According to r²SCAN, Pd13Si2 (P-1) has a modulus of elasticity in shear of 36.5 GPa, a Young's modulus of elasticity of 102 GPa, a Poisson's coefficient ν of 0.40, a mass density of 10.8 g/cm3, a bulk modulus B of 158 GPa and a Ranganathan–Ostoja-Starzewski anisotropy index of 2.4.

At the r²SCAN level, trigonal CaPtGeO6 (P-31c) shows a bulk-to-shear modulus ratio of 2.11, a v_l of 5.67 km/s, a sound velocity v_T (shear mode) of 3.06 km/s, a Debye-averaged speed of sound of 3.41 km/s, a Debye temperature of 439 K and an amorphous limit of the lattice thermal conductivity of 1.2 W/(m K).

At the r²SCAN level, orthorhombic YCoAl3 (Pnma) shows a V_zz(Y) of 6.02 ×10²¹ V/m², a (V_xx − V_yy)/V_zz at the Y site of 0.65, a V_zz(Co) of 3.23 ×10²¹ V/m², a (V_xx − V_yy)/V_zz at the Co site of 0.84, a magnitude of e²qQ/h at the Co site of 32.8 MHz and a highest-frequency Co NQR line of 6.50 MHz.

According to r²SCAN, orthorhombic Pd6Cu5In (Cmmm) (remark: metallic, and in good metals electrons carry most of the heat) has a bulk-to-shear modulus ratio of 3.18, a v_l of 4.70 km/s, a sound velocity v_T (shear mode) of 2.21 km/s, a Debye-averaged speed of sound of 2.49 km/s, a Debye temperature of 309 K and an amorphous limit of the lattice thermal conductivity of 0.88 W/(m K).

According to r²SCAN with spin–orbit coupling, hexagonal TiMn2AlC2 (P63/mmc) has a magneto-crystalline anisotropy energy density K_MCA of -0.71 MJ/m³ and an E_MCA of -0.14 meV per magnetic atom.

According to r²SCAN, tetragonal ScCu4Zn2 (I4/mmm) has an elastic stiffness C11 of 174 GPa, an elastic stiffness C12 of 123 GPa, an elastic stiffness C13 of 74.0 GPa, an elastic stiffness C33 of 229 GPa, an elastic stiffness C44 of 32.0 GPa and an elastic stiffness C66 of 53.9 GPa.

At the r²SCAN level, cubic HfZrIrPd (F-43m) shows a B_0 of 183 GPa.

According to r²SCAN, tetragonal Y2TaIr4Ge3 (P-4m2) has an unscreened Drude plasma frequency ħω_p of 2.43 eV, a lowest unscreened intraband plasma energy over electric-field directions of 1.53 eV, a lowest bulk plasmon energy of 18.04 eV, a solar energy absorption of an opaque layer of 52 %, a luminous transmittance of a 10 nm thick film of 31 % and a width of the energy range where the principal components of Re ε differ in sign of 0.00 eV.

According to r²SCAN, rhombohedral Sr2Ni16Al (R3m) has a site-projected magnetic moment of Al of -0.03 μ_B.

According to r²SCAN+U+rVV10, Fe7Sb10O18Cl8 (P-1) has a ⟨q_Bader⟩(Fe) of 1.45 e, a ⟨q_Bader⟩(Sb) of 1.95 e, a ⟨q_Bader⟩(O) of -1.31 e and a ⟨q_Bader⟩(Cl) of -0.74 e.

At the r²SCAN level, Sc3NbCo4 (I4/mmm) shows a modulus of elasticity in shear of 74.5 GPa, a Young's modulus of elasticity of 186 GPa, a Poisson's coefficient ν of 0.25, a mass density of 6.31 g/cm3, a bulk modulus B of 125 GPa and a Ranganathan–Ostoja-Starzewski anisotropy index of 0.02.

At the r²SCAN level, orthorhombic Sc11Pd4Au9 (Cmmm) shows a Fermi-level density of states g(E_F) in the presence of SOC of 0.62 per eV per atom.

According to r²SCAN, BaMgAgGa2 (Imm2) has a n(Ba 5p) per atom summed over filled states of 6.0, a Ba 5p-band center vs. E_F (occupied states) of -13.61 eV, a n(Ag 4d) per atom summed over filled states of 9.8, an Ag 4d-band center vs. E_F (occupied states) of -5.15 eV, a n(Ga 4s) per atom summed over filled states of 1.4 and a Ga 4s-band center vs. E_F (occupied states) of -6.03 eV.

According to r²SCAN, tetragonal Sr2Pd4CuSb3 (P-4m2) has a reflectance at a wavelength of 450 nm of 44 %, a reflectance at a wavelength of 550 nm of 47 %, a reflectance at a wavelength of 633 nm of 52 % and a reflectance at a wavelength of 650 nm of 51 %.

At the r²SCAN level, orthorhombic Zr3Ir5 (Cmmm) shows an Im ε_inter at ħω = 3 eV of 23 and an Im ε_inter at ħω = 5 eV of 17.

According to r²SCAN+rVV10, monoclinic Tl4BiF7 (C2/m) has an energy above the convex hull of 84 meV per atom, an E_coh of 3.59 eV atom⁻¹, a mass density of 7.87 g/cm3 and a formation energy E_f calculated with spin–orbit coupling (SOC) of -1.967 eV atom⁻¹.

According to r²SCAN, cubic Ba4SrPa3O12 (Im-3m) has a Pa-projected spin moment magnitude from a calculation with spin-orbit coupling of 0.20 μ_B and a net μ_spin (SOC) of 0.29 μB per formula unit.

According to r²SCAN, tetragonal Mg2MoRh3 (P4/mmm) has an E_form of -0.35 eV atom⁻¹.

At the r²SCAN level, La2Ni2Ga3Sn (Cmmm) shows a Bader volume averaged over La sites of 22.8 Å3, a Bader volume averaged over Ni sites of 16.3 Å3, a Bader volume averaged over Ga sites of 21.6 Å3 and a Bader volume averaged over Sn sites of 22.6 Å3.

At the r²SCAN level, hexagonal La3Rh2CuIn3 (P-62m) shows a modulus of elasticity in shear of 27.8 GPa, a Young's modulus of elasticity of 75.0 GPa, a Poisson's coefficient ν of 0.35, a mass density of 8.22 g/cm3, a bulk modulus B of 80.7 GPa and a Ranganathan–Ostoja-Starzewski anisotropy index of 0.90.

At the r²SCAN level, rhombohedral RhPuF6 (R-3) shows an average electron effective mass of 2.90 m_0.

At the r²SCAN level, Ti3NiRu2 (P4/mmm) shows an abs. cross section per particle volume (small sphere in water, 400–700 nm) of 7.5 μm²/μm³ and an abs. cross section per particle volume (small sphere in water, 700–1350 nm) of 3.9 μm²/μm³.

At the r²SCAN+rVV10 level, orthorhombic Sn3O2F2 (Pnma) shows an energy above the convex hull of 110 meV per atom, an E_coh of 4.33 eV atom⁻¹, a mass density of 5.06 g/cm3 and a formation energy E_f calculated with spin–orbit coupling (SOC) of -1.764 eV atom⁻¹.

According to r²SCAN, Sr2NpVO6 (P21/c) has a m_h* (3° from a) of 0.94 m_0, a hole mass along the b-axis of 0.96 m_0 and a m_h* (3° from c*) of 13 m_0.